Calculated properties

Crystal; Method; Length of the B-Cl bond to the dissociating ligand before dissociation [Å]; Total Wiberg-Mayer bond order to the dissociating ligand; Relaxed force constant of the breaking bond [N/m]; Bader charge of the leaving ligand in the reactant [e]; Electronic dissociation energy to unrelaxed fragments [kJ mol⁻¹]
the gas-phase reaction BCl2(OH) → BCl(OH) + Cl; PBE0-D3(BJ); 1.761; 1.14; 332; -0.72; 504